Q: What does DD-RSH-CAM give for Se on O's site in ZrO2 (Pca21) (on the 4a site with 3 Zr + 1 O neighbours at a mean 2.23 Å)?
A: The (4+/2+) level relative to the valence band maximum is 2.05 eV, the (4+/2+) level's depth below the conduction band minimum is 4.42 eV, the (2+/0) level relative to the valence band maximum is 2.80 eV and the (2+/0) level's depth below the conduction band minimum is 3.67 eV.

Q: What does HSE06 give for an As interstitial defect in orthorhombic ordered Hf0.5Zr0.5O2 (#65) (remark: a lower state may be missing; the guest may have taken a host atom's site; the host's gap may be too narrow; this method missed its lab check)?
A: The (3+/−) level relative to the valence band maximum is 3.58 eV and the (3+/−) level's depth below the conduction band minimum is 1.74 eV.

Task: estimate the DD-RSH-CAM result for a Be atom occupying a Mg lattice site in cubic MgO (#225) (remark: the host's gap may be too wide).
Answer: (+/0) level relative to the valence band maximum 1.67 eV and (+/0) level's depth below the conduction band minimum 6.85 eV

Task: estimate the r2SCAN with HSE06 band edges + a hydrogenic model with r2SCAN's band mass result for Ge on Ga's site in beta-Ga2O3 (C2/m) (on the 4i site with 4 O neighbours at a mean 1.85 Å) (remark: the host's gap may be too narrow; this method missed its lab check).
Answer: (+/0) level relative to the valence band maximum 4.17 eV and (+/0) level's depth below the conduction band minimum 0.03 eV
Experiment gives Ga2O3 (β, C2/m) a defect level below the conduction band of 30 meV, or 0.03 eV (for Ge, shallow donor, temperature-dependent Hall effect) and a defect level below the conduction band of 30 meV (for Ge, donor, Ga site, temperature-dependent Hall effect).